DFT results

| Compound | Symmetry | System | Method | Result | observed |
|---|---|---|---|---|---|
| Mg2GeO4 (0 1 0) | Pbam | thickness t = 9.0 Å | HISS | calculated band-gap energy 6.1 eV | Mg2GeO4 (spinel, Fd-3m): optical gap 5.1 eV (film, spectroscopic ellipsometry) |
| δ-Al3Ni2 | - | Cr_Ni defect, site fraction 1/12 | v2-sregTM | electronic density of states near the Fermi level (within about 0.4 eV) 0.326 states/eV per atom; spin polarisation near the Fermi level -1.72 %; total magnetic moment per cell 3.251 μB; highest spin moment of any atom 2.793 μB | - |